crystal; system; method; remark; VBM depth below vacuum [eV]
epsilon-FeSi (001); 4.5 Å thin film; DFT-PBE; doubtful; 4.69